Ga$_3$In$_3$As$_2$P$_4$ (#25) by B1WC → theoretical smallest direct gap 1.381 eV
Ag2HgSnSe2Te2 (Fmm2) by DFT (LDA) → volume 29 Å³/atom
KGaSnS4 (I-4), +1.5% biaxial strain in the (001) plane, other dimensions held by DFT-r2SCAN → static permittivity 8
Ge$_2$BiSbTe$_5$ (#8) by PET-OMat-S (machine-learned potential) → lowest optical phonon at the zone centre (negative if imaginary) -68.37 cm⁻¹
AlAgPdHf (#216) by GAM → elastic constant C44 80.97 GPa, Poisson's ratio (Hill average) 0.366
Cu$_2$Mg$_2$Ba$_3$As$_4$ (#164) by WC → energy of formation -0.9 eV/atom
AgLaSb (#109) by MS-PBEl → volume 27 Å³/atom
Ta2W4Ru (R-3m) by SOGGA → volume 16 Å³/atom